Relaxed structures from a DFT study of interstitial C near the interface of Al2O3 on 4H-SiC(0001)

They can include metastable forms and reference structures, such as a clean host or a free molecule. Learned potentials proposed many of the starting structures, and made any amorphous part.

A periodic cell (Al50C76H4O81Si75, net moment 2 μB), relaxed in r2SCAN:
286
Lattice="11.0974 0 0 -0.4268 11.0892 0 0.2194 0.2714 24.2736" pbc="T T T"
C 4.289 4.335 0.03
C 8.175 0.772 0.124
C 6.571 6.644 0.097
C 10.332 3.062 0.224
C 7.322 3.719 0.202
C 0.44 8.189 0.214
C 5.582 9.594 0.179
C 0.057 0.074 0.299
C 5.175 1.461 0.301
C 3.457 7.461 0.281
C 8.674 8.894 0.271
C 2.586 10.44 0.299
C 2.215 2.315 0.375
C 1.309 5.215 0.375
C 9.492 5.959 0.417
Si 4.816 6.079 0.485
Si 6.484 0.226 0.807
Si 8.611 2.497 0.791
Si 5.613 3.212 0.803
Si 6.881 8.366 0.78
Si 0.461 1.825 0.891
Si 7.762 5.428 0.866
Si 1.706 6.992 0.883
Si 3.928 9.175 0.918
Si 0.867 9.878 0.896
Si 8.998 10.663 0.859
Si 3.488 1.049 0.983
Si 2.669 4.05 0.977
Si 9.911 7.683 0.996
Si 10.724 4.72 1.057
C 5.077 5.798 2.237
C 6.466 0.255 2.732
C 8.606 2.498 2.728
C 5.625 3.15 2.731
C 6.857 8.408 2.727
C 3.448 1.092 2.829
C 0.486 1.802 2.786
C 2.637 4.062 2.846
C 7.811 5.436 2.769
C 1.65 6.996 2.795
C 3.839 9.29 2.793
C 0.886 9.931 2.79
C 9.009 10.656 2.761
C 10.738 4.73 2.889
C 9.828 7.708 2.851
C 4.391 6.581 3.14
Si 6.153 4.83 3.329
Si 1.742 0.561 3.428
Si 9.867 1.29 3.402
Si 6.908 1.965 3.367
Si 3.913 2.806 3.443
Si 9.034 4.206 3.433
Si 8.12 7.185 3.42
Si 2.152 8.709 3.434
Si 10.276 9.435 3.43
Si 7.311 10.137 3.386
Si 4.314 10.962 3.424
Si 0.922 3.505 3.465
Si -0.007 6.488 3.475
Si 5.142 8.152 3.507
Si 2.843 5.79 3.558
C 6 4.999 5.236
C 1.744 0.56 5.319
C 9.858 1.3 5.305
C 6.872 2.028 5.28
C 3.881 2.794 5.33
C 0.896 3.508 5.346
C 8.994 4.243 5.322
C 8.126 7.216 5.316
C 2.171 8.693 5.333
C 10.28 9.44 5.32
C 7.3 10.166 5.293
C 4.305 10.932 5.317
C 2.957 5.737 5.412
C 0.019 6.48 5.354
C 5.166 8.028 5.379
Si 6.445 0.31 5.929
Si 3.45 1.065 5.944
Si 8.568 2.522 5.936
Si 5.597 3.277 5.918
Si 7.706 5.487 5.923
Si 4.72 6.249 5.894
Si 9.835 7.716 5.948
Si 8.999 10.669 5.935
Si 0.464 1.785 5.951
Si 2.588 4.005 5.988
Si 10.701 4.744 5.959
Si 1.713 6.982 6
Si 6.872 8.464 5.972
Si 3.869 9.219 5.979
Si 0.889 9.925 5.951
C 6.433 0.307 7.815
C 3.448 1.058 7.828
C 0.467 1.787 7.836
C 8.56 2.528 7.826
C 5.6 3.283 7.81
C 10.704 4.745 7.841
C 7.717 5.495 7.809
C 4.736 6.234 7.808
C 9.847 7.72 7.826
C 6.867 8.452 7.848
C 0.892 9.919 7.837
C 8.994 10.67 7.822
C 2.599 4.004 7.861
C 1.733 6.971 7.87
C 3.866 9.199 7.861
Si 5.163 1.554 8.438
Si 8.128 0.8 8.455
Si 2.177 2.283 8.476
Si 10.271 3.012 8.452
Si 7.299 3.787 8.464
Si 4.316 4.511 8.452
Si 1.314 5.235 8.484
Si 9.422 5.997 8.457
Si 6.443 6.718 8.469
Si 3.452 7.461 8.472
Si 0.453 8.196 8.483
Si 8.567 8.946 8.471
Si 5.583 9.678 8.487
Si 2.59 10.431 8.483
Si 10.707 11.146 8.456
C 5.163 1.565 10.311
C 10.259 2.999 10.333
C 4.317 4.501 10.35
C 9.442 6.012 10.329
C 8.562 8.951 10.345
C 10.713 11.131 10.339
C 8.107 0.794 10.351
C 2.183 2.289 10.383
C 7.309 3.808 10.381
C 1.315 5.217 10.385
C 6.452 6.714 10.358
C 3.445 7.453 10.371
C 0.467 8.179 10.373
C 5.574 9.67 10.39
C 2.593 10.438 10.384
Si 0.459 1.775 10.926
Si 8.542 2.517 10.911
Si 5.609 3.28 10.938
Si 8.984 10.669 10.931
Si 6.394 0.311 10.996
Si 3.476 1.077 10.979
Si 2.613 4.015 10.964
Si 10.677 4.739 10.957
Si 7.772 5.55 11.049
Si 4.751 6.229 10.967
Si 1.738 6.932 10.985
Si 9.844 7.732 10.983
Si 6.861 8.434 11.019
Si 3.865 9.176 10.977
Si 0.891 9.899 10.977
H 0.484 1.727 12.4
O 10.576 4.678 12.541
H 4.718 6.198 12.46
O 6.177 0.373 12.629
O 8.425 2.462 12.572
O 5.596 3.205 12.61
O 2.766 4.027 12.645
O 1.821 6.884 12.648
O 9.738 7.902 12.637
O 6.897 8.294 12.618
O 3.747 9.264 12.63
O 0.875 9.704 12.622
O 9.064 10.75 12.564
O 3.624 1.163 12.655
O 7.993 5.707 12.681
Al 4.245 10.84 13.491
Al 4 2.909 13.578
Al 8.107 7.439 13.571
Al 9.341 4.123 13.664
Al 2.002 8.496 13.691
Al 10.164 9.447 13.707
Al 9.565 1.062 13.768
Al 6.894 2.365 13.757
Al 2.549 5.438 13.938
O 10.317 2.64 14.148
O 10.484 11.139 14.425
O 7.959 1.038 14.614
O 5.132 1.951 14.646
O 7.726 3.776 14.601
O 8.688 8.928 14.625
O 2.71 10.158 14.609
O 3.93 4.405 14.74
O 2.879 7.098 14.736
O 0.463 8.754 14.782
O 2.039 1.713 14.874
Al 1.102 11.086 14.871
O 1.259 4.573 14.964
O 9.753 5.255 15.044
Al 0.703 2.827 15.058
O 5.155 10.457 15.135
O 7.611 6.834 15.246
Al 7.933 5.148 15.726
Al 6.685 11.181 15.778
Al 0.125 5.511 15.978
Al 3.826 9.617 16.067
Al 8.145 8.395 16.225
Al 4.738 1.387 16.257
Al 4.44 4.407 16.424
Al 2.842 7.169 16.494
O 10.963 2.399 16.636
O 0.975 6.897 16.638
Al 0.377 8.626 16.604
O 0.597 10.689 16.613
O 6.231 4.395 16.765
O 4.537 8.005 16.821
O 6.399 1.382 16.894
O 2.316 8.888 16.853
O 7.363 10.018 16.901
O 3.472 11.124 17.024
O 4.053 2.786 17.141
O 9.706 8.474 17.145
O 8.886 5.062 17.305
O 3.253 5.542 17.272
Al 0.24 0.949 17.557
O 0.337 4.711 17.633
Al 6.851 2.948 17.682
Al 10.034 3.573 17.75
O 7.303 7.449 17.718
Al 1.925 10.449 17.858
O 8.529 2.621 18.079
Al 5.636 7.774 18.196
Al 8.658 6.476 18.345
O 1.849 1.109 18.378
Al 1.871 5.174 18.407
O 9.664 11.233 18.54
Al 3.285 2.12 18.584
O 0.584 9.078 18.614
Al 7.119 10.313 18.681
O 5.548 9.472 18.891
Al 9.904 9.077 18.966
O 10.624 2.629 19.24
O 2.377 3.561 19.202
O 6.164 3.445 19.349
O 4.617 1.17 19.445
Al 9.151 1.464 19.398
O 9.851 7.233 19.39
O 2.695 9.997 19.355
O 5.373 6.442 19.491
O 7.367 0.811 19.553
O 8.199 9.312 19.6
O 8.161 5.492 19.742
O 1.688 6.44 19.671
Al 4.309 10.458 19.671
Al 1.78 8.416 19.829
Al 6.498 5.1 19.914
Al 1.011 2.833 20.109
Al 5.93 2.019 20.434
O 3.381 8.114 20.601
Al 9.469 6.278 20.891
O 1.502 1.349 21.029
Al 4.433 6.868 21.025
O 10.214 9.702 20.951
O 9.609 1.157 21.202
O 0.689 4.177 21.188
Al 1.516 5.813 21.419
Al 8.528 9.2 21.396
O 4.511 10.317 21.437
Al 11.147 0.262 21.491
O 1.369 9.079 21.517
O 4.389 2.495 21.569
O 3.423 5.447 21.561
O 8.32 7.414 21.625
O 6.48 5.145 21.743
O 11.037 6.84 21.725
O 7.198 2.332 21.787
O 5.727 7.864 21.826
O 9.264 4.691 22.009
Al 3.026 9.318 22.041
O 7.265 10.353 21.964
Al 2.956 1.395 22.127
Al 8.253 0.937 22.385
Al 3.895 3.994 22.54
Al 7.667 3.953 22.506
Al 6.944 6.792 22.471
Al -0.002 8.518 22.533
Al 5.753 9.579 22.484
Al 10.857 4.202 22.738
O 2.748 10.932 23.045
O 0.387 0.346 23.146
O 3.512 8.042 23.134
O 9.358 9.125 23.122
O 2.56 2.779 23.16
O 1.246 5.259 23.217
H 5.353 1.7 23.481
H 9.787 6.293 23.605

A periodic cell (Al50C76H4O81Si75, net moment 2 μB), relaxed in r2SCAN:
286
Lattice="11.0974 0 0 -0.4268 11.0892 0 0.2194 0.2714 24.2736" pbc="T T T"
C 8.167 0.771 0.115
C 4.261 4.357 0.087
C 5.58 9.603 0.116
C 10.313 3.053 0.219
C 7.301 3.715 0.205
C 6.482 6.618 0.156
C 3.418 7.466 0.183
C 0.433 8.169 0.21
C 8.695 8.889 0.193
C 2.564 10.446 0.213
C 0.046 0.066 0.281
C 5.163 1.473 0.297
C 2.195 2.297 0.357
C 1.284 5.2 0.37
C 9.45 5.949 0.422
Si 4.716 6.099 0.614
Si 6.918 8.377 0.676
Si 6.475 0.23 0.785
Si 8.593 2.495 0.789
Si 5.591 3.228 0.815
Si 3.892 9.19 0.784
Si 8.991 10.655 0.84
Si 0.444 1.812 0.882
Si 7.715 5.424 0.882
Si 1.705 6.981 0.852
Si 0.862 9.867 0.868
Si 3.477 1.033 0.956
Si 2.632 4.014 0.977
Si 9.903 7.669 0.982
Si 10.695 4.711 1.05
C 4.697 6.107 2.483
C 6.94 8.429 2.575
C 3.861 9.199 2.648
C 6.459 0.265 2.717
C 8.587 2.501 2.725
C 5.588 3.235 2.732
C 9.014 10.642 2.747
C 3.461 1.024 2.809
C 0.479 1.781 2.778
C 2.609 3.994 2.83
C 7.713 5.456 2.779
C 1.75 6.947 2.768
C 9.866 7.686 2.84
C 0.91 9.899 2.769
C 10.707 4.723 2.882
Si 5.172 7.863 2.903
Si 5.989 4.981 3.349
Si 1.746 0.534 3.412
Si 9.856 1.281 3.392
Si 6.878 2.002 3.359
Si 3.902 2.759 3.423
Si 8.98 4.22 3.431
Si 3.058 5.738 3.378
Si 8.127 7.195 3.395
Si 2.205 8.669 3.397
Si 10.294 9.42 3.414
Si 7.302 10.123 3.355
Si 4.334 10.865 3.388
Si 0.902 3.491 3.456
Si 0.054 6.462 3.458
C 5.111 7.538 4.584
C 1.751 0.544 5.308
C 9.862 1.291 5.298
C 6.873 2.009 5.276
C 3.892 2.762 5.314
C 0.903 3.498 5.335
C 8.994 4.241 5.321
C 6.006 4.971 5.284
C 3.04 5.723 5.304
C 0.055 6.467 5.339
C 8.131 7.217 5.312
C 2.208 8.683 5.315
C 10.298 9.428 5.309
C 7.309 10.142 5.281
C 4.312 10.891 5.299
C 5.194 8.066 5.824
Si 6.452 0.286 5.919
Si 3.457 1.042 5.932
Si 0.473 1.774 5.942
Si 8.57 2.514 5.931
Si 5.604 3.248 5.926
Si 2.612 3.997 5.943
Si 10.713 4.735 5.949
Si 7.71 5.48 5.93
Si 9.863 7.703 5.94
Si 0.907 9.91 5.942
Si 9.015 10.657 5.927
Si 4.733 6.167 5.986
Si 1.772 6.956 5.95
Si 6.964 8.479 6.082
Si 3.831 9.257 6.087
C 6.443 0.29 7.815
C 3.458 1.046 7.826
C 0.478 1.777 7.828
C 8.568 2.517 7.823
C 5.606 3.262 7.82
C 2.615 4.001 7.833
C 10.716 4.737 7.834
C 7.73 5.488 7.819
C 1.767 6.952 7.841
C 9.869 7.709 7.825
C 0.906 9.909 7.836
C 9.008 10.659 7.821
C 4.744 6.198 7.887
C 6.921 8.454 7.938
C 3.855 9.216 7.947
Si 5.173 1.536 8.444
Si 10.28 3.003 8.447
Si 8.139 0.789 8.455
Si 2.188 2.28 8.461
Si 7.308 3.776 8.467
Si 4.322 4.478 8.483
Si 1.331 5.225 8.47
Si 9.439 5.988 8.46
Si 6.465 6.705 8.508
Si 3.463 7.45 8.505
Si 0.48 8.178 8.471
Si 8.611 8.942 8.514
Si 5.6 9.674 8.527
Si 2.585 10.438 8.526
Si 10.72 11.138 8.453
C 5.172 1.55 10.32
C 10.268 2.991 10.33
C 9.456 6.005 10.334
C 10.724 11.124 10.339
C 8.117 0.783 10.354
C 2.193 2.286 10.373
C 7.317 3.797 10.385
C 4.323 4.48 10.374
C 1.33 5.21 10.376
C 6.468 6.699 10.393
C 3.457 7.443 10.401
C 0.487 8.167 10.37
C 8.593 8.945 10.379
C 5.587 9.661 10.425
C 2.594 10.44 10.418
Si 0.471 1.769 10.921
Si 8.551 2.507 10.913
Si 8.999 10.667 10.944
Si 6.404 0.304 11.015
Si 3.48 1.078 10.992
Si 5.618 3.265 10.95
Si 2.617 4.005 10.973
Si 10.693 4.731 10.955
Si 4.761 6.213 10.991
Si 1.75 6.921 10.995
Si 9.868 7.721 11
Si 6.881 8.423 11.043
Si 3.871 9.172 11.003
Si 0.895 9.89 10.987
Si 7.792 5.534 11.062
H 0.502 1.724 12.396
O 10.598 4.677 12.539
H 4.723 6.177 12.483
O 6.18 0.374 12.647
O 8.424 2.455 12.573
O 5.606 3.204 12.621
O 6.918 8.276 12.64
O 0.865 9.686 12.631
O 9.072 10.755 12.576
O 3.626 1.175 12.666
O 2.758 4.023 12.654
O 8.032 5.677 12.696
O 1.821 6.872 12.66
O 9.761 7.886 12.655
O 3.747 9.267 12.655
Al 4.242 10.852 13.508
Al 4 2.918 13.588
Al 8.134 7.431 13.589
Al 9.339 4.151 13.658
Al 1.998 8.498 13.707
Al 10.176 9.45 13.72
Al 9.569 1.073 13.773
Al 6.902 2.371 13.767
Al 2.545 5.449 13.941
O 10.318 2.656 14.135
O 10.493 11.15 14.426
O 7.965 1.045 14.623
O 7.732 3.78 14.611
O 8.703 8.925 14.637
O 2.704 10.176 14.626
O 5.13 1.959 14.655
O 3.931 4.42 14.74
O 2.874 7.112 14.745
O 0.464 8.753 14.803
O 2.04 1.736 14.884
Al 1.105 11.111 14.89
O 1.258 4.59 14.97
O 9.753 5.268 15.05
Al 0.697 2.846 15.053
O 5.149 10.473 15.152
O 7.609 6.836 15.252
Al 7.928 5.153 15.74
Al 6.684 11.193 15.787
Al 0.125 5.526 15.985
Al 3.822 9.631 16.084
Al 8.135 8.398 16.232
Al 4.738 1.396 16.266
Al 4.44 4.424 16.424
Al 2.844 7.184 16.502
O 10.942 2.417 16.622
Al 0.369 8.63 16.625
O 0.586 10.708 16.621
O 0.982 6.905 16.658
O 6.23 4.41 16.764
O 4.533 8.014 16.823
O 6.397 1.393 16.902
O 2.318 8.905 16.876
O 7.363 10.025 16.901
O 3.47 11.139 17.045
O 4.054 2.803 17.139
O 9.692 8.458 17.161
O 8.884 5.087 17.318
O 3.254 5.555 17.275
Al 0.218 0.976 17.556
O 0.333 4.72 17.635
Al 6.84 2.964 17.688
Al 10.022 3.591 17.742
O 7.282 7.457 17.72
Al 1.907 10.477 17.866
O 8.517 2.643 18.081
Al 5.619 7.784 18.21
O 1.833 1.146 18.364
Al 1.865 5.193 18.404
Al 8.652 6.508 18.357
O 9.637 11.24 18.521
Al 3.275 2.147 18.578
O 0.572 9.079 18.594
Al 7.11 10.323 18.679
O 5.526 9.498 18.869
Al 9.893 9.106 18.979
O 10.621 2.624 19.213
O 2.372 3.586 19.2
O 4.601 1.201 19.447
Al 9.136 1.477 19.389
O 6.157 3.463 19.352
O 9.83 7.257 19.429
O 2.642 10.065 19.393
O 5.352 6.457 19.507
O 7.359 0.822 19.551
O 8.169 9.298 19.596
Al 4.286 10.485 19.643
O 1.67 6.449 19.68
O 8.135 5.523 19.755
Al 1.764 8.412 19.801
Al 6.474 5.12 19.925
Al 1.001 2.843 20.086
Al 5.918 2.04 20.436
O 3.402 8.152 20.51
Al 9.431 6.282 20.914
O 10.207 9.747 20.874
O 1.493 1.368 21.008
Al 4.4 6.899 21.046
O 9.606 1.19 21.193
O 0.665 4.173 21.177
Al 1.494 5.802 21.42
Al 8.546 9.194 21.379
O 4.52 10.338 21.407
Al 11.138 0.28 21.475
O 1.354 9.024 21.496
O 4.392 2.534 21.571
O 3.402 5.463 21.571
O 11.011 6.813 21.745
O 8.293 7.411 21.697
O 7.184 2.333 21.789
O 6.449 5.142 21.758
O 5.721 7.88 21.825
O 7.296 10.36 21.948
O 9.239 4.681 22.011
Al 3.019 9.335 21.966
Al 2.95 1.429 22.088
Al 8.257 0.949 22.372
Al 5.771 9.604 22.429
Al 7.645 3.952 22.511
Al 6.889 6.781 22.515
Al 0.025 8.469 22.547
Al 3.9 4.027 22.564
Al 10.835 4.185 22.728
O 3.462 7.999 23.029
O 2.708 10.945 22.968
O 0.383 0.387 23.13
O 9.432 9.16 23.068
O 2.563 2.788 23.151
O 1.228 5.235 23.214
H 5.354 1.735 23.477
H 9.723 6.269 23.608

A periodic cell (Al50C76H4O81Si75, charge -1, net moment 1 μB), relaxed in r2SCAN:
286
Lattice="11.0974 0 0 -0.4268 11.0892 0 0.2194 0.2714 24.2736" pbc="T T T"
C 8.172 0.779 0.113
C 4.269 4.384 0.122
C 8.724 8.899 0.139
C 5.582 9.617 0.095
C 10.317 3.059 0.224
C 7.305 3.723 0.211
C 6.486 6.624 0.155
C 3.424 7.474 0.191
C 0.448 8.168 0.224
C 2.573 10.454 0.211
C 0.057 0.078 0.273
C 5.168 1.49 0.304
C 2.203 2.307 0.368
C 1.289 5.205 0.379
C 9.453 5.954 0.427
Si 6.95 8.395 0.623
Si 4.729 6.132 0.665
Si 6.477 0.236 0.786
Si 8.596 2.5 0.797
Si 5.598 3.242 0.836
Si 3.898 9.197 0.783
Si 9.001 10.66 0.832
Si 0.45 1.819 0.891
Si 7.716 5.433 0.895
Si 1.716 6.982 0.868
Si 0.87 9.877 0.868
Si 3.485 1.039 0.964
Si 2.637 4.023 0.994
Si 9.906 7.677 0.984
Si 10.698 4.717 1.059
C 7.009 8.457 2.466
C 4.712 6.169 2.568
C 3.85 9.202 2.638
C 6.458 0.266 2.713
C 8.588 2.503 2.728
C 5.593 3.254 2.747
C 9.026 10.652 2.736
C 3.468 1.027 2.815
C 0.486 1.789 2.782
C 2.617 4.003 2.842
C 7.713 5.464 2.786
C 1.753 6.945 2.774
C 9.875 7.69 2.836
C 0.909 9.908 2.763
C 10.708 4.725 2.888
Si 5.234 7.942 2.921
Si 7.308 10.116 3.348
Si 1.751 0.537 3.415
Si 9.861 1.282 3.394
Si 6.877 2.003 3.365
Si 3.908 2.76 3.432
Si 8.978 4.224 3.438
Si 5.995 5.006 3.383
Si 3.062 5.746 3.401
Si 8.122 7.213 3.403
Si 2.196 8.674 3.391
Si 10.293 9.423 3.416
Si 4.338 10.854 3.398
Si 0.906 3.496 3.465
Si 0.055 6.466 3.464
C 5.69 8.01 4.563
C 1.753 0.537 5.309
C 9.866 1.281 5.298
C 6.867 2.005 5.279
C 3.896 2.748 5.32
C 0.905 3.489 5.342
C 8.994 4.224 5.325
C 5.994 5 5.304
C 3.048 5.709 5.309
C 0.071 6.452 5.343
C 8.202 7.183 5.322
C 2.171 8.678 5.3
C 10.293 9.422 5.311
C 7.319 10.147 5.281
C 4.311 10.851 5.305
C 5.052 7.905 5.825
Si 6.455 0.259 5.914
Si 3.467 1.016 5.932
Si 0.472 1.764 5.941
Si 8.569 2.499 5.929
Si 5.605 3.255 5.926
Si 2.615 3.985 5.942
Si 10.712 4.727 5.949
Si 7.723 5.485 5.933
Si 1.776 6.947 5.946
Si 9.879 7.687 5.949
Si 6.875 8.402 5.927
Si 0.895 9.902 5.937
Si 9.003 10.644 5.929
Si 4.704 6.157 6.077
Si 3.814 9.18 6.069
C 6.443 0.271 7.811
C 3.46 1.029 7.827
C 0.478 1.763 7.83
C 8.568 2.502 7.824
C 5.607 3.248 7.826
C 2.616 3.984 7.838
C 10.717 4.724 7.837
C 7.733 5.475 7.824
C 1.768 6.939 7.843
C 9.88 7.698 7.832
C 0.907 9.897 7.835
C 9.01 10.646 7.823
C 4.734 6.162 7.943
C 6.921 8.43 7.884
C 3.85 9.19 7.942
Si 8.138 0.769 8.448
Si 5.178 1.516 8.439
Si 10.28 2.989 8.444
Si 10.718 11.12 8.449
Si 2.188 2.263 8.457
Si 7.309 3.765 8.465
Si 4.321 4.454 8.505
Si 1.332 5.212 8.468
Si 9.439 5.979 8.457
Si 6.469 6.704 8.497
Si 3.462 7.433 8.512
Si 0.482 8.167 8.471
Si 8.595 8.921 8.487
Si 5.609 9.637 8.493
Si 2.591 10.417 8.517
C 5.175 1.534 10.319
C 10.269 2.978 10.331
C 9.46 5.992 10.335
C 10.725 11.11 10.338
C 8.117 0.768 10.352
C 2.193 2.271 10.374
C 7.319 3.783 10.387
C 4.323 4.456 10.393
C 1.333 5.196 10.379
C 6.472 6.685 10.395
C 3.456 7.428 10.411
C 0.492 8.156 10.374
C 8.592 8.931 10.369
C 5.589 9.64 10.412
C 2.597 10.426 10.416
Si 0.471 1.753 10.917
Si 8.551 2.491 10.908
Si 8.999 10.649 10.934
Si 6.405 0.281 11.005
Si 3.483 1.063 10.987
Si 5.623 3.247 10.95
Si 2.616 3.988 10.977
Si 10.695 4.719 10.953
Si 4.766 6.197 10.99
Si 1.751 6.908 10.997
Si 9.867 7.712 10.992
Si 6.883 8.409 11.035
Si 3.875 9.157 10.996
Si 0.898 9.879 10.983
Si 7.794 5.522 11.058
H 0.499 1.709 12.393
O 10.606 4.667 12.539
H 4.725 6.161 12.484
O 6.179 0.35 12.64
O 8.427 2.442 12.573
O 5.614 3.189 12.625
O 6.92 8.266 12.637
O 0.867 9.683 12.633
O 9.074 10.743 12.57
O 3.63 1.165 12.667
O 2.753 4.007 12.661
O 8.042 5.66 12.699
O 1.819 6.858 12.666
O 9.761 7.878 12.652
O 3.742 9.253 12.655
Al 4.243 10.838 13.497
Al 4.007 2.91 13.583
Al 9.337 4.151 13.649
Al 8.138 7.424 13.582
Al 2.004 8.493 13.698
Al 10.174 9.446 13.709
Al 9.566 1.07 13.758
Al 6.906 2.368 13.767
Al 2.547 5.445 13.933
O 10.314 2.652 14.133
O 10.487 11.146 14.424
O 7.965 1.04 14.621
O 7.735 3.775 14.616
O 8.706 8.919 14.634
O 2.706 10.171 14.625
O 5.133 1.959 14.66
O 3.934 4.416 14.738
O 2.88 7.108 14.744
O 0.466 8.752 14.8
O 2.033 1.725 14.885
Al 1.101 11.098 14.878
Al 0.695 2.842 15.045
O 1.262 4.585 14.97
O 9.757 5.262 15.051
O 7.613 6.831 15.249
O 5.149 10.469 15.15
Al 7.936 5.15 15.74
Al 6.683 11.19 15.783
Al 0.129 5.522 15.981
Al 3.823 9.628 16.08
Al 8.134 8.394 16.227
Al 4.737 1.393 16.266
Al 4.441 4.42 16.422
Al 2.847 7.181 16.499
O 10.943 2.424 16.619
Al 0.369 8.626 16.62
O 0.585 10.701 16.614
O 0.984 6.902 16.654
O 6.229 4.406 16.766
O 4.535 8.012 16.823
O 6.397 1.39 16.904
O 2.321 8.902 16.872
O 7.361 10.021 16.895
O 3.472 11.135 17.046
O 4.052 2.8 17.14
O 9.691 8.451 17.16
O 8.888 5.096 17.322
O 3.255 5.553 17.274
Al 0.217 0.975 17.539
O 0.335 4.724 17.635
Al 6.837 2.962 17.692
Al 10.023 3.597 17.741
O 7.28 7.455 17.716
Al 1.905 10.472 17.861
O 8.516 2.652 18.079
Al 5.62 7.787 18.213
O 1.829 1.142 18.353
Al 1.866 5.196 18.404
Al 8.658 6.521 18.359
O 9.621 11.252 18.491
Al 3.268 2.145 18.577
O 0.577 9.076 18.583
Al 7.11 10.326 18.675
O 5.523 9.505 18.863
Al 9.896 9.124 18.976
O 10.62 2.633 19.212
O 2.368 3.587 19.197
Al 9.136 1.481 19.385
O 6.157 3.47 19.354
O 9.836 7.266 19.436
O 2.641 10.065 19.39
O 7.361 0.825 19.545
O 4.596 1.209 19.451
O 5.349 6.465 19.513
O 8.162 9.289 19.583
Al 4.284 10.491 19.641
O 1.674 6.447 19.682
O 8.134 5.539 19.757
Al 1.759 8.417 19.807
Al 6.474 5.129 19.928
Al 0.997 2.852 20.089
Al 5.909 2.054 20.447
O 3.394 8.155 20.519
O 10.208 9.798 20.802
Al 9.433 6.29 20.921
O 1.504 1.38 20.999
Al 4.399 6.909 21.065
O 9.611 1.207 21.189
O 0.667 4.176 21.183
Al 1.506 5.796 21.426
Al 8.576 9.206 21.365
O 4.526 10.338 21.398
Al 11.145 0.29 21.473
O 1.347 9.035 21.503
O 4.398 2.55 21.578
O 3.41 5.463 21.576
O 11.024 6.81 21.746
O 8.305 7.425 21.71
O 7.188 2.341 21.788
O 6.452 5.148 21.759
O 5.731 7.891 21.819
O 7.319 10.365 21.939
O 9.242 4.689 22.011
Al 3.022 9.34 21.977
Al 2.948 1.444 22.096
Al 8.265 0.958 22.375
Al 5.786 9.619 22.419
Al 7.647 3.959 22.521
Al 6.892 6.79 22.52
Al 3.915 4.043 22.591
Al 0.066 8.434 22.584
Al 10.837 4.192 22.738
O 3.463 7.982 23.026
O 9.501 9.189 23.024
O 2.714 10.955 22.958
O 0.404 0.441 23.122
O 2.578 2.805 23.161
O 1.234 5.239 23.219
H 5.358 1.759 23.484
H 9.716 6.267 23.612
